{"compound": "Mg3Cd3Se2Te4", "space_group": "P3m1", "system": "Zn substituting for Mg (site 2 of 3), 1 in 9", "method": "AK13", "calculated maximum gap around the Fermi energy [eV]": 2.339, "calculated gap between the highest occupied and lowest unoccupied levels [eV]": 2.339}
{"compound": "CaNi2Ga2", "space_group": "I4/mmm", "system": "(100) surface, 4.1 Å film", "method": "PBEsol", "surface energy σ [J/m2]": 1.26}
{"compound": "In2FeCo9N3", "space_group": "P-3m1", "method": "MACE-MPA-0 (machine-learned potential)", "polycrystalline shear wave velocity [km s⁻¹]": 3.135, "Debye temperature derived from elastic moduli [K]": 470.0}
{"compound": "Zr2TaS6", "space_group": "C2/m", "system": "sheet, 1 layer", "method": "HSE06+D3(BJ)", "calculated VBM–CBM gap [eV]": 0.00}
{"compound": "cobalt monoboride(110) surface", "space_group": "I41/amd", "system": "6.2 Å thick layer", "method": "r2SCAN+rVV10", "surface energy σ [J/m2]": 2.64}
{"compound": "Ni2GaS3", "space_group": "Cc", "system": "neutral point defect Ga_{Ni} (site 2 of 2), 36-atom cell, chemical potentials of the pure elements", "method": "PBEsol", "formation energy E_f [eV]": -0.43}
{"compound": "La2Cd2PSbO2", "space_group": "P4mm", "system": "point defect Sn_{Sb}, site fraction 1/4", "method": "AM05", "remark": "doubtful", "total magnetization of the cell [Bohr magnetons]": 0.333, "largest atomic spin magnetic moment [Bohr magnetons]": 0.086}
{"compound": "SrHOCl", "space_group": "P63mc", "system": "point defect Br_{Cl}, site fraction 1/8", "method": "SevenNet-0+D3(BJ) (machine-learned potential)", "substitutional energy [eV]": 0.38}
{"compound": "Sc5Ru4Ga", "space_group": "P4/mmm", "system": "neutral Sc vacancy (site 2 of 3), 40-atom cell", "method": "PBEsol", "DOS near EF (about ±0.4 eV) [states/eV per atom]": 0.773}
{"compound": "Hg3As2Cl2", "space_group": "P-1", "system": "Se substituting for Cl, 1 in 10", "method": "r2SCAN+D3(BJ)", "remark": "doubtful", "substitutional energy [eV]": 1.37}
{"compound": "NaBS2", "space_group": "R-3c", "system": "Sb substituting for S (2-fold site), 1 in 24", "method": "HISS", "calculated maximum gap around the Fermi energy [eV]": 1.827, "calculated gap between the highest occupied and lowest unoccupied levels [eV]": 1.749, "total magnetization of the cell [Bohr magnetons]": 1, "largest atomic spin magnetic moment [Bohr magnetons]": 0.196}
{"compound": "Li12TaBi3O16", "space_group": "R3m", "method": "HSE06", "formation energy from the elements [eV/atom]": -1.77}
{"compound": "MgZrSe2(11-20) surface", "space_group": "P63/mmc", "system": "9.3 Å thick layer", "method": "r2SCAN", "mean nearest-neighbor separation [Å]": 2.625, "distance between the top and bottom atomic planes of the slab [Å]": 8.172, "shortest interatomic distance d_min [Å]": 2.557}
{"compound": "Ga2AlAs3", "space_group": "P31m", "method": "HSE06", "formation energy from the elements [eV/atom]": -0.51}
{"compound": "RbNaSe(100) surface", "space_group": "P4/nmm", "system": "4.8 Å thick layer", "method": "HSE06", "mean nearest-neighbor separation [Å]": 2.936, "distance between the top and bottom atomic planes of the slab [Å]": 3.114, "shortest interatomic distance d_min [Å]": 2.796}
{"compound": "ZrTa2C", "space_group": "Cmmm", "system": "(100) surface, 9.6 Å film", "method": "PBEsol", "DOS near EF (about ±0.2 eV) [states/eV per atom]": 0.732}